{"formula": "Ti5V3B8C4", "sg": "R-3m, rhombohedral", "xc": "DFT-r2SCAN", "formation energy [eV per atom]": -0.9}
{"formula": "RbCa2Au4", "sg": "Immm, orthorhombic", "case": "(001) face", "xc": "DFT-r2SCAN", "surface energy per unit area [J/m2]": 0.4}
{"formula": "Zn4As2Se", "sg": "I-42d", "xc": "r2SCAN+rVV10", "V/N [Å³/atom]": 25}
{"formula": "V5O8(PO4)3", "sg": "P-4, tetragonal", "xc": "r2SCAN+rVV10", "electron self-trapping energy [eV]": 0.38, "self-trapped electron level depth [eV]": 1.01}
{"formula": "SrCaTi2O6", "sg": "Pmc2_1, orthorhombic", "xc": "DFT-r2SCAN", "calculated density [g/cm³]": 4.57, "energy above the convex hull of competing phases [meV per atom]": 13, "cohesive energy [eV per atom]": 6.47}
{"formula": "ThOs2SiC", "sg": "Cmcm, orthorhombic", "case": "H interstitial defect", "xc": "SCAN", "net cell magnetic moment change ΔM for one added H atom [μB]": 0.00}
{"formula": "Al3BN4", "sg": "Cm, monoclinic", "xc": "DFT-r2SCAN", "net magnetization [μ_B/atom]": 0.0}
{"formula": "ZrRe12Tc12Ge4", "sg": "I-43m, cubic", "xc": "DFT-r2SCAN", "formation energy [eV per atom]": 0.0}
{"formula": "MgIn4Al2SiP8", "sg": "P2", "case": "(021) surface", "xc": "r2SCAN+rVV10", "surface energy per unit area [J/m2]": 0.9}
{"formula": "Ca4HfO4", "sg": "P4/nmm, tetragonal", "xc": "DFT-r2SCAN", "rigidity modulus [GPa]": 75, "Young's modulus (Y) [GPa]": 184}
{"formula": "Y3Cd2Ga4Ge2", "sg": "P-3m1, trigonal", "case": "(0001) face", "xc": "RPBE", "DFT-RPBE adsorption energy E_ads of O [eV]": 1.18}
{"formula": "Ba2Ca3Si2N6", "sg": "C2/c, monoclinic", "case": "(111) face", "xc": "DFT-r2SCAN", "surface energy per unit area [J/m2]": 1.1}